SrMgHfTiO₆ [#47] was studied in LAK, where its average electron effective mass equals 0.50 m₀.
alpha-cristobalite silicon dioxide(1 0 0) surface [#92] (film thickness 10.0 Å) was studied in DFT-LDA (remark: doubtful: it includes the strain energy of another functional's geometry), where its specific surface energy equals 2.23 J/m². Experimentally, SiO2 (amorphous) has a mean surface energy of 0.27 J/m² (surface enthalpy).
An atomically thin sheet of 2H epsilon-gallium(II) selenide (1 monolayer) was studied in DFT-LDA, where its calculated lowest direct bandgap equals 2.012 eV. In the lab, bulk GaSe (ε, P-6m2) shows a smallest direct gap of 2.03 eV (single crystal, optical absorption).
Within DFT (PBE), a slab cut parallel to the (100) plane of ordered W₀.₅Mo₀.₅Si₂ (film thickness ca. 8 Å, Miller indices {001} referred to the underlying tetragonal lattice) is found to have a lattice constant a of 3.226 Å, a lattice constant b of 6.451 Å, an avg. NN distance r_NN of 2.546 Å and a thickness excluding van der Waals radii of 6.343 Å.